First-principles data

CaLaRhCu intermetallic (space group No. 38) | r²SCAN | absorption cross section per unit volume of a small sphere in water from 400 to 700 nm 20 μm²/μm³ | absorption cross section per unit volume of a small sphere in water from 700 to 1350 nm 5.3 μm²/μm³
C₄₀H₂₈MnN₂O₆ (space group No. 2) | r²SCAN+rVV10 | valence band edge splitting ΔEv between spin channels 0.93 eV | E_CBM(opposite spin) − E_CBM 0.04 eV